- AlFe3Co2Ni2 (space group I4mm): PBE (remark: doubtful: it includes the strain energy of another functional's geometry) mixing energy relative to Fe2CoNi and Al2CoNi in the P4/mmm structure -8.354 meV per atom